{"formula": "V_O close to the interface in SiO2/Si(001) model 3", "case": "0.9 Å into the Si from interface 1, total charge 0, reaction: Si-Si + H2O → Si-OH + H-Si", "xc": "DFT-r2SCAN", "remark": "one path at one site in one model; the bonds that change differ from those named; not checked against measurements", "ΔETS vs. neutral site + H2O(g) [eV]": 0.25, "EFS − E(site⁰) − E(H2O, gas) [eV]": -1.21}
{"formula": "unbroken Si–O bond near the interface of HfO2/SiO2 on (110) silicon", "case": "1.0 Å into the amorphous SiO2 from interface 1, the upper (110) face of Si against SiO2, total charge 0, reaction: among the atoms of Si-O + H2O, a step that breaks O-H and forms O-H, O-Hf and Si-O", "xc": "DFT-r2SCAN", "remark": "one path at one site in one model; a more direct path may be much lower; may include a change elsewhere in the stack; not checked against measurements", "ΔETS vs. neutral site + H2O(g) [eV]": 0.90}
{"formula": "oxygen vacancy near the interface between a HfO2/SiO2 stack and Si0.75Ge0.25(001) strained to the silicon lattice", "case": "2.6 Å into the amorphous SiO2 from interface 1, the upper (001) face of Si0.75Ge0.25 against SiO2, total charge 0, reaction: among the atoms of Si-Si + H2O, a step that breaks Si-H and O-H and forms Si-H and O-H", "xc": "DFT-r2SCAN", "remark": "one path at one site in one model; a more direct path may be much lower; not checked against measurements", "ΔETS vs. neutral site + H2O(g) [eV]": 0.14}
{"formula": "an O vacancy near the interface of SiO2 on the polar faces of 4H-SiC", "case": "1.2 Å into the amorphous SiO2 from interface 2, the C face, (000-1), of 4H-SiC against SiO2, total charge 0, reaction: Si-Si + H2O → Si-OH + H-Si", "xc": "r2SCAN+rVV10", "remark": "one path at one site in one model; the top is that of the reactants' approach, before the bond breaks; the bond breaks after this top; not checked against measurements", "ΔETS vs. neutral site + H2O(g) [eV]": -0.65}
{"formula": "an O vacancy near the interface of GeO2 on Ge(001)", "case": "2.1 Å into the amorphous GeO2 from interface 1, total charge 0, reaction: Ge-Ge + H2O → Ge-OH + H-Ge", "xc": "DFT-r2SCAN", "remark": "one path at one site in one model; r2SCAN's zero-point terms may not suit the hybrids; not checked against measurements", "ΔETS vs. neutral site + H2O(g) [eV]": 1.53}